## CoCu2Al3 (P4/mmm, tetragonal)
r²SCAN results
L*: 81
color coordinate a*: 2
CIELAB b*: 0.00
metric chroma C*_ab: 2

## Nb2Co2Al (P4/mbm, tetragonal)
r²SCAN results
L*: 81
color coordinate a*: 2
CIELAB b*: 0.00
metric chroma C*_ab: 2

## CaLaCuAl (F-43m, cubic)
r²SCAN results
L*: 80
color coordinate a*: -4
CIELAB b*: -3
metric chroma C*_ab: 5

## Sr3PtAu2 (Cmmm, orthorhombic)
r²SCAN results
L*: 72
color coordinate a*: 1
CIELAB b*: 0.00
metric chroma C*_ab: 1

## Sc4Ni2In5 (P2/m, monoclinic)
r²SCAN results
L*: 77
color coordinate a*: 2
CIELAB b*: 3
metric chroma C*_ab: 4

## YAg2Zn4 (I4/mmm)
r²SCAN results
L*: 80
color coordinate a*: 0.00
CIELAB b*: 1
metric chroma C*_ab: 1

## ordered Mg0.5Zn0.5Ga7 (Cmmm, orthorhombic)
r²SCAN results
L*: 97
color coordinate a*: 0.00
CIELAB b*: 0.00
metric chroma C*_ab: 0.00

## Sc3PtAuIn3 (P-6, hexagonal)
r²SCAN results
L*: 79
color coordinate a*: 2
CIELAB b*: 6
metric chroma C*_ab: 6

## Y5MgRh6 (Immm, orthorhombic)
r²SCAN results
L*: 75
color coordinate a*: 3
CIELAB b*: 17
metric chroma C*_ab: 17

## ScNiRhIn (F-43m, cubic)
r²SCAN results
L*: 73
color coordinate a*: 3
CIELAB b*: 2
metric chroma C*_ab: 3

## Pd3BBi (Pm-3m)
r²SCAN results
L*: 78
color coordinate a*: -5
CIELAB b*: -7
metric chroma C*_ab: 9

## BaAgZnGe2 (I-4m2, tetragonal)
r²SCAN results
L*: 74
color coordinate a*: -1
CIELAB b*: -1
metric chroma C*_ab: 1

## SrAg3Zn2 (Cmcm)
r²SCAN results
L*: 88
color coordinate a*: -1
CIELAB b*: 3
metric chroma C*_ab: 3

## Ca2YMg6 (P6/mmm, hexagonal)
r²SCAN results
L*: 84
color coordinate a*: -1
CIELAB b*: 0.00
metric chroma C*_ab: 1

## Nb5Rh4Ir (P4/mmm, tetragonal)
r²SCAN results
L*: 83
color coordinate a*: -2
CIELAB b*: 0.00
metric chroma C*_ab: 2

## V3Ir7 (C2/m, monoclinic)
r²SCAN results
L*: 85
color coordinate a*: 0.00
CIELAB b*: -2
metric chroma C*_ab: 2